Computed values

Pt2NiSi6 in Immm by optB88-vdW -> volume per atom 15.6 Å³ per atom
Zr2WMoN4 in Cm, (001) biaxial strain, ε = +1% by LAK -> density of electronic states g(E) within roughly 0.2 eV on either side of the Fermi level 0.273 states/eV per atom